- vanadium silicide VSi in Cmcm, orthorhombic: r²SCAN energy of formation -0.42 eV per atom
- samarium thulium oxide Sm3TmO6 in Ia-3, cubic: r2SCAN+rVV10 energy of formation -3.84 eV per atom
- thorium iron cobalt silicide ThFeCo4Si3 in P4/mmm, tetragonal: r²SCAN energy of formation -0.59 eV per atom
- Si28C3P in I-43m, cubic: B3LYP energy of formation 0.17 eV per atom
- Ti3ON3 in I-43m, cubic: r²SCAN energy of formation -2.08 eV per atom
- ordered Bi2Se1.5S1.5 in Pmc21, orthorhombic: r2SCAN+rVV10 energy of formation -0.43 eV per atom
- scandium nickel germanide Sc6Ni16Ge7 in Fm-3m, cubic: r²SCAN energy of formation -0.60 eV per atom
- CdC6O4N10H8 in C2/c, monoclinic: r2SCAN+rVV10 energy of formation -0.29 eV per atom